* TaCo2Cu (P4/mmm): EAM (force field) (remark: doubtful: it relaxed to a cell whose proportions differ from the given one's by over 8%) bulk elastic modulus 211 GPa
* hexagonal BaSnTe (P-6m2): DFT-HSE06 (remark: doubtful: it includes the strain energy of another functional's geometry) formation enthalpy -0.76 eV atom⁻¹
* tetragonal La2RuGaSb (P4/mmm): DFT-HSE06 average DOS within approximately ±0.2 eV of the Fermi level 0.248 states/eV per atom
* tetragonal ordered K0.5Rb0.5HF2 (I422), pressurized to 8 GPa: OFR2 cell volume per atom 11.9 Å³/atom